Computed values

formula	symmetry	case	functional	estimated relative weight of Ta states in the Fermi-level PDOS [%]	estimated relative weight of Mg states in the Fermi-level PDOS [%]
Ta	Im-3m	Mg randomly substituted for Ta, 12.0 per 100 lattice sites	r²SCAN on PBEsol geometries	100	0.0